hexagonal ruthenium (P6_3/mmc), nickel on a ruthenium site at a coherent twin boundary (CTB) on (10-12) by PBEsol on r2SCAN geometries (remark: not checked against measurements; the reference site may not be converged) -> segregation energy (on the tighter site in the fault plane, negative if bound) -0.507 eV
SiC (P63mc), As on C's site at the double Shockley stacking fault (6,2) on (0001), 4H polytype, Zhdanov numbers counted towards the Si face, charge +1 by r2SCAN (VASP) (remark: not checked against measurements; uncertain by about 0.01 eV from the potential step across the fault) -> segregation energy (on the site nearest the fault plane, negative if bound, from the bulk's cubic site, from the side of the polar fault on which the guest's energy is lower) 0.179 eV, segregation energy (on the lowest site near the fault, negative if bound, from the bulk's cubic site, from the side of the polar fault on which the guest's energy is lower) 0.008 eV
Cu (Fm-3m), Hf on Cu's site at the extrinsic stacking fault on (111) by DFT (r2SCAN) (remark: not checked against measurements) -> segregation energy (on the site nearest the fault plane, negative if bound) -0.060 eV